Calculated properties

Sr4RhNbO8 (space group Cmmm) | r2SCAN | Sr RMS displacement per axis at 298 K: 0.085 Å | Rh RMS displacement per axis at 298 K: 0.051 Å | Nb RMS displacement per axis at 298 K: 0.056 Å | O RMS displacement per axis at 298 K: 0.093 Å
O6 Si2 Ti1 (space group C2/c) | r2SCAN | Ti RMS displacement per axis at 298 K: 0.064 Å | Si RMS displacement per axis at 298 K: 0.065 Å | O RMS displacement per axis at 298 K: 0.085 Å
Sr5MnS6 (strontium manganese sulfide) (space group C2/m) | r2SCAN+rVV10 | Sr RMS displacement per axis at 298 K: 0.092 Å | Mn RMS displacement per axis at 298 K: 0.172 Å | S RMS displacement per axis at 298 K: 0.101 Å
Mg14MnVO16 (space group P4/mmm) | r2SCAN+U | Mg RMS displacement per axis at 298 K: 0.064 Å | Mn RMS displacement per axis at 298 K: 0.062 Å | V RMS displacement per axis at 298 K: 0.053 Å | O RMS displacement per axis at 298 K: 0.064 Å
pyrite-type rhodium disulfide | r2SCAN | Rh RMS displacement per axis at 298 K: 0.074 Å | S RMS displacement per axis at 298 K: 0.077 Å
CaAg intermetallic (space group Cmcm) | r2SCAN | Ca RMS displacement per axis at 298 K: 0.124 Å | Ag RMS displacement per axis at 298 K: 0.129 Å
Si1 Te4 Zn2 (space group I-42m) | r2SCAN+rVV10 | Zn RMS displacement per axis at 298 K: 0.122 Å | Si RMS displacement per axis at 298 K: 0.106 Å | Te RMS displacement per axis at 298 K: 0.109 Å
Ba3 P4 Si2 (space group C2/c) | r2SCAN+rVV10 | Ba RMS displacement per axis at 298 K: 0.114 Å | Si RMS displacement per axis at 298 K: 0.091 Å | P RMS displacement per axis at 298 K: 0.100 Å
Nb3Sb (space group Pm-3n) | r2SCAN | Nb RMS displacement per axis at 298 K: 0.060 Å | Sb RMS displacement per axis at 298 K: 0.062 Å
CaSn2O3 (calcium tin oxide) (space group Pnma) | r2SCAN+rVV10 | Ca RMS displacement per axis at 298 K: 0.100 Å | Sn RMS displacement per axis at 298 K: 0.105 Å | O RMS displacement per axis at 298 K: 0.110 Å
Ba1 F1 P1 Zn1 (space group P4/nmm) | r2SCAN | Ba RMS displacement per axis at 298 K: 0.092 Å | Zn RMS displacement per axis at 298 K: 0.103 Å | P RMS displacement per axis at 298 K: 0.090 Å | F RMS displacement per axis at 298 K: 0.107 Å
Ca2TiSn2O8 (calcium titanium tin oxide) (space group C2/m) | r2SCAN | Ca RMS displacement per axis at 298 K: 0.081 Å | Ti RMS displacement per axis at 298 K: 0.079 Å | Sn RMS displacement per axis at 298 K: 0.068 Å | O RMS displacement per axis at 298 K: 0.081 Å
Cr1 O6 Pr1 Te1 (space group P-31c) | r2SCAN+U | Pr RMS displacement per axis at 298 K: 0.075 Å | Cr RMS displacement per axis at 298 K: 0.063 Å | Te RMS displacement per axis at 298 K: 0.058 Å | O RMS displacement per axis at 298 K: 0.083 Å
La2Bi (space group I4/mmm) | r2SCAN+rVV10 | La RMS displacement per axis at 298 K: 0.103 Å | Bi RMS displacement per axis at 298 K: 0.095 Å
LiMnFeO4 (lithium manganese iron oxide) (space group Imma) | r2SCAN+U | Li RMS displacement per axis at 298 K: 0.103 Å | Mn RMS displacement per axis at 298 K: 0.058 Å | Fe RMS displacement per axis at 298 K: 0.070 Å | O RMS displacement per axis at 298 K: 0.070 Å
Cu2InAlTe4 (copper indium aluminum telluride) (space group I-42m) | r2SCAN+rVV10 | Cu RMS displacement per axis at 298 K: 0.132 Å | In RMS displacement per axis at 298 K: 0.116 Å | Al RMS displacement per axis at 298 K: 0.108 Å | Te RMS displacement per axis at 298 K: 0.106 Å
cesium hexachlorotungstate(V) (space group C2/c) | r2SCAN+U+rVV10 | Cs RMS displacement per axis at 298 K: 0.166 Å | W RMS displacement per axis at 298 K: 0.130 Å | Cl RMS displacement per axis at 298 K: 0.165 Å
ordered In0.5Al0.5S (space group C2/m) | r2SCAN+rVV10 | In RMS displacement per axis at 298 K: 0.143 Å | Al RMS displacement per axis at 298 K: 0.106 Å | S RMS displacement per axis at 298 K: 0.112 Å
Cu1 In1 O5 P1 (space group Pnma) | r2SCAN | Cu RMS displacement per axis at 298 K: 0.080 Å | In RMS displacement per axis at 298 K: 0.069 Å | P RMS displacement per axis at 298 K: 0.068 Å | O RMS displacement per axis at 298 K: 0.097 Å
RbKCd2P2 (rubidium potassium cadmium phosphide) (space group P-3m1) | r2SCAN+rVV10 | Rb RMS displacement per axis at 298 K: 0.140 Å | K RMS displacement per axis at 298 K: 0.138 Å | Cd RMS displacement per axis at 298 K: 0.113 Å | P RMS displacement per axis at 298 K: 0.130 Å
thallium dodecahydro-closo-dodecaborate (space group Fm-3) | r2SCAN | Tl RMS displacement per axis at 298 K: 0.199 Å | B RMS displacement per axis at 298 K: 0.160 Å | H RMS displacement per axis at 298 K: 0.218 Å
orthorhombic caesium molybdate | r2SCAN | Cs RMS displacement per axis at 298 K: 0.166 Å | Mo RMS displacement per axis at 298 K: 0.133 Å | O RMS displacement per axis at 298 K: 0.213 Å
wurtzite-derived cadmium germanium nitride | r2SCAN | Cd RMS displacement per axis at 298 K: 0.079 Å | Ge RMS displacement per axis at 298 K: 0.058 Å | N RMS displacement per axis at 298 K: 0.071 Å
BaMnSe2 (barium manganese selenide) (space group P2_1/c) | r2SCAN+rVV10 | Ba RMS displacement per axis at 298 K: 0.111 Å | Mn RMS displacement per axis at 298 K: 0.115 Å | Se RMS displacement per axis at 298 K: 0.115 Å